Simulation summary

At the DFT (PBEsol) level, Sb substituting for Zn (Sb_{Zn}) in ZnInGaO₄ (indium gallium zinc oxide) [R3m, No. 160] (ordered model, q = +3) (remark: its small supercell probably lowers the symmetry) shows an on-site force constant of Sb (softest direction) of 31.6 eV/Å², an on-site force constant of Sb (intermediate direction) of 37.8 eV/Å² and an on-site force constant of Sb (stiffest direction) of 38.0 eV/Å².

According to HSE06 hybrid DFT, AlSb [F-43m] has an on-site force constant of Sb (in any direction) of 9.5 eV/Å².